DFT results

Q: What does r²SCAN give for tetragonal Pd₆MgY (P4/mmm) (in the unit cell of CaMgPd₆)?
A: The mean distance to the nearest neighbour is 2.789 Å and the mean distance from the Y site to its 12 nearest neighbours is 2.880 Å.

Q: What does r²SCAN give for orthorhombic CuMo₃ (Immm) (in the unit cell of Mo₃Ag)?
A: The mean distance to the nearest neighbour is 2.680 Å and the mean distance from the Cu site to its 14 nearest neighbours is 2.937 Å.